reaction AlH3(N(CH3)3)* → AlH2(N(CH3)3)* + H* on Al/Ni-terminated NiAl(110) precovered with 0.6 iPr-amd per nm², 1.64 nm² cell, iPr-amd: N,N'-diisopropylacetamidinate; rev-vdW-DF2; Al-H distance in the transition state (breaking bond) 2.40 Å; magnitude of the transition state's imaginary frequency (rigid slab) 272 cm-1; net Bader charge on the adsorbate in the transition state 0.34 e; zero-point correction to the forward barrier -0.05 eV
the reaction AlH(CH3)2* → Al(CH3)2* + H* on Al-terminated Ni2Al3(10-11); rev-vdW-DF2; Al-H distance in the transition state (breaking bond) 2.76 Å; magnitude of the transition state's imaginary frequency (rigid slab) 86 cm-1; net Bader charge on the adsorbate in the transition state -1.32 e; zero-point correction to the forward barrier -0.04 eV